| formula | space group | system | method | electron affinity [eV] |
|---|---|---|---|---|
| Ir3LaSi7(10-11) slab | R-3c | top layer Si, then IrSi, from the bulk band edges | HSE06 hybrid DFT | 3.82 |